Computed values

α-cristobalite SiO2(101) with 4.9 single silanols per nm², etch step (*O)3Si(OH) + HF(g) → (*O)3SiF + H2O(g) (HF replacing OH), 1.63 nm² cell by ωB97M-V//r2SCAN+rVV10 with a CCSD(T) cluster correction (remark: r2SCAN+rVV10 missed its lab check on barriers) -> E(TS) − E(adsorbed state) 1.37 eV, E_TS relative to the separated reactants 0.79 eV, transition-state energy relative to the adsorbed products 1.39 eV